Simulation summary

| compound | case | functional | smallest vertical quasi-particle gap at the G₀W₀ level with an r²SCAN reference [eV] | r2SCAN-based G0W0 direct–fundamental gap difference [eV] | experimental value |
|---|---|---|---|---|---|
| zinc-blende magnesium telluride | start: r²SCAN | G₀W₀@r2SCAN | 4.36 | 0.03 | band gap 3.4 eV (zincblende, direct, low temperature) |